Formula  Space group  Functional  Remark  Formation energy [eV/atom]
Ag₃Pd  Pm3̄m, No. 221  RPA@r2SCAN  -  -0.07
Al₃B₂N₂P₃  R3m, No. 160  GGA-PBEsol  -  -0.21
Cd₃Mg₂S₃Se₂  R3m, No. 160  r2SCAN meta-GGA  -  -1.09
CdMg₂Te₄Zn  R3m, No. 160  r2SCAN meta-GGA  -  -0.79
As₂CdK₂Mg  P4̄m2, No. 115  GGA-PBEsol  -  -0.56
Cu₂W  P6/mmm, No. 191  DFT-LDA  -  0.35
CMoNbRu  P6̄m2, No. 187  HSE06 hybrid DFT  -  -0.22
AlGa₅N₄Sb₂  Pmm2, No. 25  HSE06 hybrid DFT  -  -0.15
BBeMg₂N₃  P6₃/mmc, No. 194  GGA-PBEsol  -  -0.88
AlMoSi  P3₂12, No. 153  HSE06 hybrid DFT  doubtful: it includes the strain energy of another functional's geometry  -0.44
BiKSeTe  R3m, No. 160  r2SCAN meta-GGA  -  -0.82
B₂W₃  P4/mbm, No. 127  GGA-PBEsol  -  -0.32
CoFe₂Ga  F4̄3m, No. 216  MS2  doubtful: it includes the strain energy of another functional's geometry  -0.20
ordered InP₀.₇₅As₀.₂₅  Pmm2, No. 25  PET-OMat-S (machine-learned potential)  -  -0.23
AsAuCa₂  Fm3̄m, No. 225  GGA-PBEsol  -  -0.96
BaLaO₅V₂  P4/mmm, No. 123  GGA-PBEsol  doubtful  -2.73